Simulation summary

crystal & symmetry & theory & longitudinal sound velocity v_l (polycrystalline) [km/s] & speed of sound (shear waves, polycrystal) [km/s] & θ_D^el [K] & experimental value \\
\hline
cubic Ru4Zn3NiP4 (ruthenium zinc nickel phosphide) & P-43m & PBEsol & 5.686 & 2.421 & 340.4 & - \\
orthorhombic intermetallic NbAu2 & Cmcm & PBEsol & 4.223 & 1.998 & 260.7 & - \\
Ta3NbV4Al4 & Pmm2 & PBEsol & 5.993 & 3.361 & 450.0 & - \\
orthorhombic intermetallic Sr2CuNi2 & Immm & PBEsol & 3.907 & 2.125 & 259.6 & - \\
cubic ordered ZrRhAs0.25P0.75 & P-43m & PBEsol & 5.854 & 2.897 & 372.7 & - \\
trigonal intermetallic CoNiCu & P3m1 & PBEsol & 5.953 & 3.146 & 475.4 & - \\
cubic ordered Mg0.75Hg0.25Se & P-43m & PBEsol & 3.860 & 1.791 & 200.7 & - \\
monoclinic ordered Cs0.2K0.4Na0.4H & C2/m & PBEsol & 3.273 & 1.928 & 230.1 & - \\
monoclinic intermetallic Ag3AuSn & Cm & PBEsol & 3.501 & 1.453 & 187.2 & - \\
rock-salt barium monoxide & Fm-3m & PET-OMAD-S (machine-learned potential) & 4.503 & 2.502 & 301.1 & longitudinal speed of sound 4.528 km/s (rock salt, 296 K, adiabatic, Hill average of single-crystal constants, ultrasonic pulse), transverse speed of sound 2.473 km/s (rock salt, 280 K, adiabatic, Hill average of single-crystal constants, ultrasonic pulse), Debye temperature 296.4 K (rock salt, 280 K, from elastic constants, Hill average of single-crystal constants) \\
cubic VRu3B (vanadium ruthenium boride) & Pm-3m & SevenNet-0 (machine-learned potential) & 5.854 & 2.868 & 407.0 & - \\
orthorhombic ordered Al0.5Ga0.5P0.5As0.25Sb0.25 & Pmm2 & PET-MAD-S 1.6+D3(BJ) (machine-learned potential) & 5.448 & 3.107 & 363.3 & - \\
cubic intermetallic HfRu2In & Fm-3m & PET-OMat-S (machine-learned potential) & 4.807 & 2.522 & 327.5 & - \\
cubic Cr4NiGaS8 (chromium nickel gallium sulfide) & F-43m & PET-OMat-S (machine-learned potential) & 5.950 & 3.383 & 432.7 & - \\
Sr2Si2As3P & C2 & PBEsol & 4.367 & 2.274 & 262.4 & - \\
monoclinic In3AlGaBAs6 & Cm & PET-OMat-S+D3(BJ) (machine-learned potential) & 4.550 & 2.491 & 287.8 & - \\
monoclinic ordered CaMg2Te2.5S0.5 & C2/m & PBEsol & 4.398 & 2.528 & 282.0 & - \\
hexagonal close-packed strontium & - & LDA & 2.682 & 1.436 & 130.7 & Sr (Fm-3m): transverse speed of sound 1520 m/s; Sr (fcc): Debye temperature 147 K (low-temperature value); Sr (α (Cu type, fcc), Fm-3m): longitudinal speed of sound 2780 m/s \\
monoclinic Sr5BaSe3Te3 & Cm & PBEsol & 3.806 & 2.208 & 225.8 & - \\
cubic calcium magnesium silicide & F-43m & PET-OMAD-S (machine-learned potential) & 6.268 & 3.651 & 413.0 & - \\
monoclinic ordered BeZnTe0.5Se1.5 & Pm & PBEsol & 4.705 & 2.635 & 317.7 & - \\
Ir2CoNiCu2Al6 & I4mm & PBEsol & 5.996 & 3.361 & 478.7 & - \\
TaAgCu4 & F-43m & EAM (force field) & 4.218 & 2.172 & 303.3 & - \\
cubic La2ZnGe (lanthanum zinc germanide) & Fm-3m & SevenNet-l3i5 (machine-learned potential) & 3.549 & 1.685 & 189.7 & - \\